First-principles data

α-cristobalite SiO2(101) with 4.9 Q³ silanols/nm², C atom (in C4H10AlO; bonded to 3 H and C; one of 2 alike) of the adsorbed product of the step O-H* + AlMe2(OiPr) → O-AlMe(OiPr)* + CH4, coverage 0.61 per nm² by HSE06 ΔSCF on r2SCAN+rVV10 geometries (remark: its lab check passed, but had no case like this; the product may have lower forms) → core-level C 1s binding energy (from the vacuum level of the adsorbate-free surface, calibrated to one measured line) 289.89 eV
O-terminated TiN(111) (1 ML of O on the sites of the next N layer, with H on one third of the O atoms), C atom (in C6H20N3Sn, which has no bond to the surface; bonded to 3 H and N; one of 6 alike) of reacted Sn(NMe2)4 (split into C6H20N3Sn (with H2 from the slab, with no bond to the surface) and C2H7N (with H from the slab, with no bond to the surface)), coverage 1.08 per nm² by RPBE ΔSCF on r2SCAN+rVV10 geometries (remark: its lab check passed, but had no case like this; an idealized termination; other products may be lower; the hole is probably overscreened in this small cell) → core-level C 1s binding energy (from the Fermi level, calibrated to one measured line) 286.55 eV
clean NiAl(110) surface, C atom (in C3NiO3; bonded to O and Ni) of reacted Ni(CO)4 (split into C3NiO3 (on Al and Ni) and CO (on Ni)), coverage 1.08 per nm² by RPBE ΔSCF on r2SCAN+rVV10 geometries (remark: its lab check passed, but had no case like this; other products may be lower) → core-level C 1s binding energy (from the Fermi level, calibrated to one measured line) 285.97 eV
hydroxylated monoclinic HfO2 (-111) facet with 2.3 terminal OH and 2.3 μ-OH groups per nm², C atom (bonded to O and 2 C) of intact adsorbed acetylacetone (enol), coverage 0.76 per nm² by PBEsol ΔSCF on r2SCAN+rVV10 geometries (remark: its lab check passed, but had no case like this; at best metastable, as a reacted form is lower; a bond of the surface opens) → core-level C 1s binding energy (from the vacuum level of the adsorbate-free surface, calibrated to one measured line) 291.21 eV
Si(100)-(2×1) with one NH2 and one H coadsorbed on each dimer in a non-alternating arrangement along the row, C atom (in C5H8O2; bonded to 2 C and O) of reacted acetylacetone (enol) (inserted into a surface Si-Si bond), coverage 0.85 per nm² by r2SCAN ΔSCF on r2SCAN+rVV10 geometries (remark: other products may be lower) → core-level C 1s binding energy (from the vacuum level of the adsorbate-free surface, calibrated to one measured line) 290.32 eV
pristine ruthenium (0001) substrate, C atom (in C6H14NSi; bonded to H, N and 2 C; one of 2 alike) of reacted SiH3(NiPr2) (split into C6H14NSi (on Ru) and 3 × H (on Ru)), coverage 0.99 per nm² by r2SCAN ΔSCF on r2SCAN+rVV10 geometries (remark: its lab check passed, but had no case like this; other products may be lower; the hole is probably overscreened in this small cell; a charge-transfer final state, so the main line may lie higher) → core-level C 1s binding energy (from the Fermi level, calibrated to one measured line) 285.82 eV
clean RuAl(110) surface, C atom (bonded to 3 H and N; one of 3 alike) of intact adsorbed AlH3(NMe3), coverage 1.00 per nm² by RPBE ΔSCF on r2SCAN+rVV10 geometries (remark: its lab check passed, but had no case like this; partly dissociated, with a bond stretched by over 18%; the hole is probably overscreened in this small cell; a charge-transfer final state, so the main line may lie higher) → core-level C 1s binding energy (from the Fermi level, calibrated to one measured line) 286.77 eV
pristine molybdenum (110) substrate, C atom (in C12H11Mo; bonded to H, 2 C and Mo, and to Mo of the surface; C-C 1.43 to 1.47 Å, C-Mo 2.47 Å, C-surface Mo 2.70 Å) of reacted Mo(C6H6)2 (split into C12H11Mo (on Mo) and H (on Mo)), coverage 0.89 per nm² by r2SCAN ΔSCF on r2SCAN+rVV10 geometries (remark: its lab check passed, but had no case like this; other products may be lower) → core-level C 1s binding energy (from the Fermi level, calibrated to one measured line) 284.25 eV
gaseous N,N'-dimethylacetamidine (HMe-amd), C atom (bonded to 3 H and C), isolated molecule by PBEsol ΔSCF on r2SCAN+rVV10 geometries → core-level C 1s binding energy (from the vacuum level, calibrated to one measured line) 290.91 eV, core-level C 1s binding-energy shift (relative to C bonded to 4 H in gaseous CH4) 0.07 eV
pristine tungsten (110) substrate, C atom (in C2H5; bonded to 3 H and C, and to W of the surface) of reacted ZnEt2 (split into C2H5Zn (on W) and C2H5 (on W)), coverage 0.88 per nm² by PBEsol ΔSCF on r2SCAN+rVV10 geometries (remark: its lab check passed, but had no case like this; other products may be lower) → core-level C 1s binding energy (from the Fermi level, calibrated to one measured line) 284.97 eV
bare Ge(100) slab with p(2×2) dimer buckling, C atom (bonded to 2 H, O and C) of intact adsorbed EtOH, coverage 0.78 per nm² by PBEsol ΔSCF on r2SCAN+rVV10 geometries (remark: less sure, as electrons probably drifted into a level that the hole pulls down) → core-level C 1s binding energy (from the vacuum level of the adsorbate-free surface, calibrated to one measured line) 291.65 eV
amorphous InGaZnO4 with 6.9 OH groups/nm², C atom (in C6H17N2OZr; bonded to 3 H and C; one of 2 alike) of the adsorbed product of the step O-Zr(NEtMe)3* + H2O → O-Zr(NEtMe)2(OH)* + HNEtMe (earlier: Zr(NEtMe)4 binds at O-H and loses NEtMe as HNEtMe), coverage 0.86 per nm² by PBEsol ΔSCF on r2SCAN+rVV10 geometries (remark: its lab check passed, but had no case like this; one small patch, and a learned potential made the glass; the surface is metastable, as it has a lower form; the product may have lower forms) → core-level C 1s binding energy (from the vacuum level of the adsorbate-free surface, calibrated to one measured line) 289.61 eV
(2×2) phase of fcc-site O on Ir(111) at 1/4 ML coverage, C atom (bonded to 3 H and N; C-N 1.46 Å; one of 2 alike) of intact adsorbed SiMe2(NMe2)2, coverage 0.98 per nm² by PBEsol ΔSCF on r2SCAN+rVV10 geometries (remark: its lab check passed, but had no case like this) → core-level C 1s binding energy (from the Fermi level, calibrated to one measured line) 285.42 eV
amorphous Al2O3 with 7.2 OH groups/nm², C atom (bonded to 3 H and C; one of 3 alike) of intact adsorbed AlEt3, coverage 0.90 per nm² by r2SCAN ΔSCF on r2SCAN+rVV10 geometries (remark: its lab check passed, but had no case like this; one small patch, and a learned potential made the glass; the surface is metastable, as it has a lower form) → core-level C 1s binding energy (from the vacuum level of the adsorbate-free surface, calibrated to one measured line) 289.01 eV
pristine cobalt (0001) substrate, C atom (in C3H7ClSi; bonded to 2 H and 2 C) of reacted Si(nPr)Cl3 (split into C3H7ClSi (on Co) and 2 × Cl (on Co)), coverage 1.19 per nm² by PBEsol ΔSCF on r2SCAN+rVV10 geometries (remark: its lab check passed, but had no case like this; other products may be lower; the hole is probably overscreened in this small cell; a charge-transfer final state, so the main line may lie higher) → core-level C 1s binding energy (from the Fermi level, calibrated to one measured line) 284.79 eV
pristine copper (111) substrate, C atom (bonded to 2 H, N and C) of intact adsorbed BuNH2, coverage 1.14 per nm² by RPBE ΔSCF on r2SCAN+rVV10 geometries (remark: its lab check passed, but had no case like this; the hole is probably overscreened in this small cell) → core-level C 1s binding energy (from the Fermi level, calibrated to one measured line) 285.97 eV
gaseous bis(acetylacetonato)palladium (Pd(acac)2), C atom (bonded to H and 2 C; one of 2 alike), isolated molecule by PBEsol ΔSCF on r2SCAN+rVV10 geometries (remark: its lab check passed, but lacked some of these elements) → core-level C 1s binding energy (from the vacuum level, calibrated to one measured line) 289.59 eV, core-level C 1s binding-energy shift (relative to C bonded to 4 H in gaseous CH4) -1.25 eV